cubic GaP (110) grown on rhombohedral Y₆WO₁₂ (101̄1), coincidence cell 2 was studied in r2SCAN+rVV10, where its work of separation equals 1.03 J/m², its shortest distance across equals 1.85 Å and its interface dipole equals 1.15 eV.
tetragonal Cu₂HgGeS₄ (110) grown on tetragonal Rb₂CaH₄ (001) was studied in r2SCAN+rVV10, where its work of separation equals 0.674 J/m², its shortest distance across equals 1.38 Å and its interface dipole equals 2.48 eV.
GdFeO3-type SrRuO₃ (010) grown on orthorhombic YGe₃ (010) was studied in r2SCAN+rVV10, where its work of separation equals 5.32 J/m², its shortest distance across equals 2.15 Å and its contact potential equals 2.08 eV.
Within r2SCAN+rVV10, cubic AlP (110) grown on tetragonal CdGeAs₂ (100) is found to have a work of separation of 0.912 J/m², a shortest distance across of 2.35 Å and an interface dipole of 0.603 eV.